Computed values

At the HSE level, tetragonal Sr2PtZnN (No. 123) (remark: without LO-TO splitting) shows a highest-frequency Γ mode without LO–TO splitting of 749 cm^-1.
According to HSE06+BSE, SrPb2O2Cl2 (C2/m) has an E_b (lowest direct exciton) of 0.567 eV, an excitation energy of the lowest-lying bright excitonic state of 2.947 eV and a refractive index at λ = 589 nm from the Bethe–Salpeter equation of 2.230.